Computed values

At the MACE-MPA-0 (machine-learned potential) level, a selenium atom occupying a cadmium lattice site in rock-salt CdS (1 of 27 replaced) shows a substitution energy of 2.15 eV.